Simulation summary

* BaPd$_2$Se$_3$ (P4$_1$2$_1$2): r²SCAN magnetic moment 0.00 Bohr magnetons per atom